Crystal	Theory	Remark	ΔrE for separately adsorbed species [eV]
step from cyclo[C(CHC)CH(O)CHCHCH]* and O* (initial state) to cyclo[C(CHC)CH(O)CHCCH]* and OH* (final state) on the Rh(100) facet	rev-vdW-DF2	not checked against measurements	0.48